{"compound": "gaseous AlMe2(SiCl3)", "system": "name: dimethyl(trichlorosilyl)aluminium", "method": "r2SCAN-D4//ωB97X-D3(BJ)", "remark": "not checked against measurements", "vertical ionisation energy (VIE) [eV]": 9.05, "IE_ad (rearranged cation structure) [eV]": 8.21, "vertical electron affinity EA_v [eV]": 0.61, "adiabatic electron affinity [eV]": 1.26, "anion vertical detachment energy [eV]": 2.05}
{"compound": "gaseous Te(iPr)", "system": "name: isopropyltellurium", "method": "CCSD(T)//ωB97X-D3(BJ)", "remark": "not checked against measurements; a structure keeps a stray imaginary mode", "vertical ionisation energy (VIE) [eV]": 8.11, "adiabatic ionization potential [eV]": 8.09, "vertical electron affinity EA_v [eV]": 1.73, "adiabatic electron affinity [eV]": 1.78}
{"compound": "gaseous ReO2Cl2", "system": "name: dichlorodioxorhenium", "method": "ωB97M-V//ωB97X-D3(BJ)", "remark": "not checked against measurements; unsure, as CCSD(T) disagrees", "vertical ionisation energy (VIE) [eV]": 9.54}
{"compound": "gaseous MoCl4(PMe3)2", "system": "name: tetrachlorobis(trimethylphosphine)molybdenum", "method": "ωB97M-V//ωB97X-D3(BJ)", "remark": "not checked against measurements; far from the other functionals", "vertical ionisation energy (VIE) [eV]": 7.98}
{"compound": "gaseous Si(nPr)", "system": "name: propylsilicon", "method": "ωB97M-V//ωB97X-D3(BJ)", "remark": "not checked against measurements", "vertical ionisation energy (VIE) [eV]": 6.75, "adiabatic ionization potential [eV]": 6.44, "vertical electron affinity EA_v [eV]": 0.67, "anion vertical detachment energy [eV]": 0.82}
{"compound": "gaseous Rh(NH2)3", "system": "name: triamidorhodium", "method": "r2SCAN-D4//ωB97X-D3(BJ)", "remark": "not checked against measurements", "vertical ionisation energy (VIE) [eV]": 7.57, "adiabatic ionization potential [eV]": 7.60, "adiabatic electron affinity [eV]": 0.47, "anion vertical detachment energy [eV]": 1.40}
{"compound": "gaseous BMe(OH)2", "system": "name: dihydroxy(methyl)borane", "method": "ωB97M-V//ωB97X-D3(BJ)", "remark": "not checked against measurements", "vertical ionisation energy (VIE) [eV]": 11.84, "adiabatic ionization potential [eV]": 10.51}
{"compound": "gaseous IrF6", "system": "name: iridium hexafluoride", "method": "r2SCAN-D4//ωB97X-D3(BJ)", "remark": "not checked against measurements", "vertical ionisation energy (VIE) [eV]": 12.59, "adiabatic ionization potential [eV]": 12.61}
{"compound": "gaseous Al2Me6", "system": "name: trimethylaluminium dimer", "method": "B2GP-PLYP-D3(BJ)//ωB97X-D3(BJ)", "vertical ionisation energy (VIE) [eV]": 9.56, "adiabatic ionization potential [eV]": 8.39}
{"compound": "gaseous SiMe2Br2", "system": "name: dibromodimethylsilane", "method": "ωB97M-V//ωB97X-D3(BJ)", "remark": "not checked against measurements", "vertical ionisation energy (VIE) [eV]": 10.32, "adiabatic ionization potential [eV]": 9.71, "adiabatic electron affinity [eV]": 0.24, "anion vertical detachment energy [eV]": 2.21}
{"compound": "gaseous Ni(NMe2)", "system": "name: (dimethylamido)nickel", "method": "r2SCAN-D4//ωB97X-D3(BJ)", "remark": "not checked against measurements; the double hybrid and the other functionals disagree", "vertical ionisation energy (VIE) [eV]": 6.88, "adiabatic ionization potential [eV]": 6.88}
{"compound": "gaseous AlMeI", "system": "name: iodo(methyl)aluminium", "method": "r2SCAN-D4//ωB97X-D3(BJ)", "remark": "not checked against measurements", "vertical ionisation energy (VIE) [eV]": 7.61, "vertical electron affinity EA_v [eV]": 1.06, "adiabatic electron affinity [eV]": 1.57, "anion vertical detachment energy [eV]": 1.92}